Simulation summary

Within r²SCAN, NiAgTe₂ (R-3m) is found to have an optical absorption per unit volume of a small spherical particle in water between 400 and 700 nm of 24 μm²/μm³ and an optical absorption per unit volume of a small spherical particle in water between 700 and 1350 nm of 5.7 μm²/μm³.
Within r²SCAN, AuAg₂Ba₂ (C2/m) is found to have an optical absorption per unit volume of a small spherical particle in water between 400 and 700 nm of 36 μm²/μm³ and an optical absorption per unit volume of a small spherical particle in water between 700 and 1350 nm of 8.1 μm²/μm³.
Within r²SCAN, AlCuIrCa₂ (Imm2) is found to have an optical absorption per unit volume of a small spherical particle in water between 400 and 700 nm of 22 μm²/μm³ and an optical absorption per unit volume of a small spherical particle in water between 700 and 1350 nm of 7.5 μm²/μm³.
Pt₂Rh₂Mo (C2/m) was studied in r²SCAN, where its optical absorption per unit volume of a small spherical particle in water between 400 and 700 nm equals 7.0 μm²/μm³ and its optical absorption per unit volume of a small spherical particle in water between 700 and 1350 nm equals 2.4 μm²/μm³.
KAu3In4 (P4/mmm) was studied in r²SCAN, where its optical absorption per unit volume of a small spherical particle in water between 400 and 700 nm equals 19 μm²/μm³ and its optical absorption per unit volume of a small spherical particle in water between 700 and 1350 nm equals 3.5 μm²/μm³.
Within r²SCAN, Hf5PdSb3 (P63/mcm) is found to have an optical absorption per unit volume of a small spherical particle in water between 400 and 700 nm of 15 μm²/μm³ and an optical absorption per unit volume of a small spherical particle in water between 700 and 1350 nm of 5.0 μm²/μm³.
Zn₄MgCa₂Si₃ (P-4m2) was studied in r²SCAN, where its optical absorption per unit volume of a small spherical particle in water between 400 and 700 nm equals 9.7 μm²/μm³ and its optical absorption per unit volume of a small spherical particle in water between 700 and 1350 nm equals 6.3 μm²/μm³.
Sn₂Sc₆O (P-3m1) was studied in r²SCAN, where its optical absorption per unit volume of a small spherical particle in water between 400 and 700 nm equals 16 μm²/μm³ and its optical absorption per unit volume of a small spherical particle in water between 700 and 1350 nm equals 7.0 μm²/μm³.
Within r²SCAN, La2Rh4InSn3 (P-4m2) is found to have an optical absorption per unit volume of a small spherical particle in water between 400 and 700 nm of 21 μm²/μm³ and an optical absorption per unit volume of a small spherical particle in water between 700 and 1350 nm of 7.4 μm²/μm³.
Within r²SCAN, YZn11Ga (C2/m) is found to have an optical absorption per unit volume of a small spherical particle in water between 400 and 700 nm of 7.3 μm²/μm³ and an optical absorption per unit volume of a small spherical particle in water between 700 and 1350 nm of 3.2 μm²/μm³.
CaSn7 (Fm-3m) was studied in r²SCAN, where its optical absorption per unit volume of a small spherical particle in water between 400 and 700 nm equals 5.4 μm²/μm³ and its optical absorption per unit volume of a small spherical particle in water between 700 and 1350 nm equals 1.1 μm²/μm³.
Bi₂Pt₃Se₂ (I2₁3) was studied in r²SCAN, where its optical absorption per unit volume of a small spherical particle in water between 400 and 700 nm equals 15 μm²/μm³ and its optical absorption per unit volume of a small spherical particle in water between 700 and 1350 nm equals 5.6 μm²/μm³.
Within r²SCAN, Pt₃Pd₂Sr (P6/mmm) is found to have an optical absorption per unit volume of a small spherical particle in water between 400 and 700 nm of 16 μm²/μm³ and an optical absorption per unit volume of a small spherical particle in water between 700 and 1350 nm of 4.2 μm²/μm³.
Within r²SCAN, Co₄Fe₃Ge₂ (P-3m1) is found to have an optical absorption per unit volume of a small spherical particle in water between 400 and 700 nm of 15 μm²/μm³ and an optical absorption per unit volume of a small spherical particle in water between 700 and 1350 nm of 7.0 μm²/μm³.
Within r²SCAN, Al₃MnSc₂ (P6₃/mmc) is found to have an optical absorption per unit volume of a small spherical particle in water between 400 and 700 nm of 17 μm²/μm³ and an optical absorption per unit volume of a small spherical particle in water between 700 and 1350 nm of 5.1 μm²/μm³.
Pd₈La₃Sr (R3m) was studied in r²SCAN, where its optical absorption per unit volume of a small spherical particle in water between 400 and 700 nm equals 14 μm²/μm³ and its optical absorption per unit volume of a small spherical particle in water between 700 and 1350 nm equals 5.3 μm²/μm³.